{"compound": "(010)-oriented Cd2 I1 P3 surface", "space_group": "No. 15", "system": "9.3 Å thin film", "method": "hybrid DFT (HSE06)", "IP [eV]": 4.81}
{"compound": "(100)-oriented Cd1 Ge1 K2 O4 surface", "space_group": "No. 82", "system": "8.8 Å thin film", "method": "DFT (r2SCAN)", "IP [eV]": 5.83}
{"compound": "(110)-oriented H1 N1 Sr1 surface", "space_group": "No. 63", "system": "12.0 Å thin film", "method": "TM", "IP [eV]": 2.89}
{"compound": "Sb1 Si1 Te3", "space_group": "No. 148", "system": "two-dimensional structure, 1L", "method": "HSE06+D3", "IP [eV]": 5.27}
{"compound": "(010)-oriented Cs1 F2 Tl1 surface", "space_group": "No. 12", "system": "8.3 Å thin film", "method": "DFT-PBEsol", "IP [eV]": 5.11}
{"compound": "(100)-oriented magnesium tin nitride surface", "space_group": "No. 33", "system": "14.8 Å thin film", "method": "HISS", "IP [eV]": 5.68}
{"compound": "(110)-oriented Ag1 Cs2 F6 Rh1 surface", "space_group": "No. 225", "system": "6.2 Å thin film", "method": "DFT-PBEsol", "IP [eV]": 4.88}
{"compound": "(110)-oriented Ge2 Sn1 surface", "space_group": "No. 74", "system": "4.0-Å-thick slab passivated with hydrogen", "method": "DFT (r2SCAN)", "IP [eV]": 5.80}
{"compound": "(100)-oriented As1 Ga1 In4 P4 surface", "space_group": "No. 44", "system": "8.2 Å thin film", "method": "hybrid DFT (HSE06)", "IP [eV]": 5.50}
{"compound": "(100)-oriented mercury selenide surface", "space_group": "No. 59", "system": "10.8 Å thin film", "method": "HISS+SOC", "IP [eV]": 6.14, "experiment": "HgSe (F-43m): ionisation energy = 5.8 eV (photoelectric threshold)"}
{"compound": "Ge1 S4 Se4 Sn3", "system": "two-dimensional structure", "method": "HISS", "IP [eV]": 6.83}
{"compound": "YbH2O2Cl", "space_group": "P21/m", "system": "(010) surface, 7.0 Å film", "method": "SOGGA", "remark": "4f levels left out", "IP [eV]": 7.03}
{"compound": "Bi2 Ca1 F8", "system": "(100)-cut slab, ≈8-Å-thick layer with the outermost F substituted by H, indices in the ordered crystal's lattice basis", "method": "hybrid DFT (HSE06)", "IP [eV]": 6.43}
{"compound": "CsScS2", "space_group": "P63/mmc", "system": "(11-20) surface, 3.8 Å film", "method": "SOGGA", "IP [eV]": 4.85}
{"compound": "(100)-oriented Al1 N1 O2 Zn2 surface", "space_group": "No. 36", "system": "4.7 Å thin film", "method": "r²SCAN+D3(BJ)-ATM", "IP [eV]": 5.57}
{"compound": "MgZn2SSe2", "space_group": "I-4m2", "system": "(100) surface, 4.0 Å film", "method": "HSE03", "IP [eV]": 6.55}